DFT results

With transition-state theory on r2SCAN+rVV10, we obtain for the reaction [C5H7O2]* + Mo(NMe2)4 → NMe2* + [C5H7O2]Mo(NMe2)3* (Mo(NMe2)4 = tetrakis(dimethylamido)molybdenum) at a full inhibitor layer of acetylacetone (enol) (bound by Hacac → C5H7O2* + ½ H2; 3.4 per nm²) on clean TiN(100) (1.78 nm² surface unit cell, gas-phase pressure of 10 Pa) (remark: not checked against measurements; a structure isn't fully relaxed; from a constrained structure, not a true saddle; its electronic state is in doubt; with estimated vibrations) a lg(A/s⁻¹) for the forward reaction of the adsorbed reactant, T = 250 °C of 8.0 and a log10 of the rate constant from the adsorbed state in s⁻¹ at 250 °C of -30.2.
Calculations on the reaction O-[C5H15N2Si]* + Ru(EtCp)2 → O-Ru(EtCp)* + [C5H15N2Si]EtCp (Ru(EtCp)2 = bis(ethylcyclopentadienyl)ruthenium) at a full inhibitor layer of tris(dimethylamino)(methyl)silane (bound by SiMe(NMe2)3 + H* → SiC5H15N2* + C2H7N; 0.7 per nm²) on methyl-terminated amorphous SiO2 with residual OH (2.8 Si-CH3 and 1.4 OH per nm²), a model of SiOCH (1.45 nm² surface unit cell, gas-phase pressure of 10 Pa) with transition-state theory on r2SCAN+rVV10 (remark: not checked against measurements; from a constrained structure, not a true saddle; one patch of a glass that a learned potential made; the slab may have a lower form; with estimated vibrations) yield a lg(A/s⁻¹) for the forward reaction of the adsorbed reactant, T = 250 °C of 13.2 and a log10 of the rate constant from the adsorbed state in s⁻¹ at 250 °C of -26.6.
With transition-state theory on r2SCAN+rVV10, we obtain for the reaction Hf(NMe2)4 → Hf(NMe2)3* + NMe2* (Hf(NMe2)4 = tetrakis(dimethylamido)hafnium) at a full inhibitor layer of acetic acid (bound by AcOH → C2H3O2* + ½ H2; 6.7 per nm²), less one molecule per cell, on bare copper(111) (1.48 nm² surface unit cell, gas-phase pressure of 10 Pa) (remark: not checked against measurements; the inhibitors move aside, over an unknown barrier; with estimated vibrations) a lg(A/s⁻¹) for the forward reaction of the adsorbed reactant, T = 250 °C of 9.9 and a log10 of the rate constant from the adsorbed state in s⁻¹ at 250 °C of 2.9.
Calculations on the reaction Hf(MeCp)2Me(OMe) → Hf(MeCp)2(OMe)* + Me* (Hf(MeCp)2Me(OMe) = methoxo(methyl)bis(methylcyclopentadienyl)hafnium) at a full inhibitor layer of ethanol (bound by EtOH → C2H5O* + ½ H2; 6.7 per nm²), less one molecule per cell, on bare tungsten(110) (1.48 nm² surface unit cell, gas-phase pressure of 10 Pa) with transition-state theory on r2SCAN+rVV10 (remark: not checked against measurements; an unconfirmed saddle; the reference layer relaxed to a lower form; with estimated vibrations) yield a lg(A/s⁻¹) for the forward reaction of the adsorbed reactant, T = 250 °C of 9.7 and a log10 of the rate constant from the adsorbed state in s⁻¹ at 250 °C of -9.9.
With transition-state theory on r2SCAN+rVV10, we obtain for the reaction [C4H7O2]* + Hf(NMe2)4 → NMe2* + [C4H7O2]Hf(NMe2)3 (Hf(NMe2)4 = tetrakis(dimethylamido)hafnium) at a full inhibitor layer of butanoic acid (bound by nPrCOOH + NH2* → C4H7O2* + NH3; 4.3 per nm²), less one molecule per cell, on amorphous Si3N4 with 4.3×10¹⁴ cm⁻² NH2 and 4.3×10¹⁴ cm⁻² NH (1.16 nm² surface unit cell, gas-phase pressure of 10 Pa) (remark: not checked against measurements; a higher saddle may lie on the way; its edge-sharing tetrahedra may be unusually reactive; one patch of a glass that a learned potential made; the slab has a lower form; with estimated vibrations) a lg(A/s⁻¹) for the forward reaction of the adsorbed reactant, T = 250 °C of 8.6 and a log10 of the rate constant from the adsorbed state in s⁻¹ at 250 °C of -19.6.
Calculations on the reaction O-H* + MoCl5 → O-MoCl4* + HCl at a full inhibitor layer of CF3C2H4SH (bound by CF3C2H4SH + OH* → C3H4SF3* + H2O; 2.7 per nm²), less one molecule per cell, on amorphous Al2O3 surface bearing 7.2 OH groups per nm² (1.11 nm² surface unit cell, gas-phase pressure of 10 Pa) with transition-state theory on r2SCAN+rVV10 (remark: not checked against measurements; an unconfirmed saddle; one patch of a glass that a learned potential made; the slab has a lower form; with estimated vibrations) yield a lg(A/s⁻¹) for the forward reaction of the adsorbed reactant, T = 400 °C of 13.2 and a log10 of the rate constant from the adsorbed state in s⁻¹ at 400 °C of 1.7.
With transition-state theory on r2SCAN+rVV10, we obtain for the reaction SiMe3(NHSiMe3) → Si2C5H16N* + CH3* (SiMe3(NHSiMe3) = hexamethyldisilazane) on bare ruthenium(0001) (1.01 nm² surface unit cell, gas-phase pressure of 10 Pa) (remark: this method missed its lab check on sticking probabilities; with estimated vibrations) a lg(A/s⁻¹) for the forward reaction of the adsorbed reactant, T = 250 °C of 10.5 and a log10 of the rate constant from the adsorbed state in s⁻¹ at 250 °C of 5.9.
Calculations on the reaction Ru(EtCp)(NC4H4) → Ru(EtCp)* + NC4H4* (Ru(EtCp)(NC4H4) = (ethylcyclopentadienyl)(pyrrolyl)ruthenium) on bare molybdenum(110) (1.12 nm² surface unit cell, gas-phase pressure of 10 Pa) with transition-state theory on r2SCAN+rVV10 (remark: this method missed its lab check on sticking probabilities; a higher saddle may lie on the way; the adsorbed molecule has a nearly broken bond) yield a lg(A/s⁻¹) for the forward reaction of the adsorbed reactant, T = 250 °C of 12.1 and a log10 of the rate constant from the adsorbed state in s⁻¹ at 250 °C of 9.4.